crystal, space group, method, remark, "E_mix (ref. Nb₂Au₃ and Ta₂Au₃, both I4/mmm) [meV per atom]"
TaNb₃Au₆, "Amm2, no. 38", LDA, doubtful: it includes the strain energy of another functional's geometry, -1.475